{"formula": "Al2Be3Si6O18 beryl", "xc": "r2SCAN+rVV10", "G_iso [GPa]": 78.6, "Young's modulus of a randomly oriented polycrystal [GPa]": 207, "Poisson coefficient ν in the isotropic approximation": 0.316, "elastic modulus C11 [GPa]": 314, "elastic modulus C12 [GPa]": 134, "elastic modulus C13 [GPa]": 126, "lab value": "shear modulus 79.15 GPa (beryl, single crystal, 298 K, sample of density 2.698 g/cm3, Hill average from single-crystal elastic constants, ultrasonic pulse), Poisson's ratio 0.306 (beryl, single crystal, 298 K, sample of density 2.724 g/cm3, Hill average from single-crystal elastic constants, ultrasonic pulse), C11 297.1 GPa (beryl), C12 128.9 GPa (hexagonal, single crystal, 298 K), C13 118.5 GPa (hexagonal, single crystal, 298 K)"}
{"formula": "YB6", "sg": "Pm-3m, no. 221", "xc": "r2SCAN", "mean atomic volume [A^3/atom]": 9.8}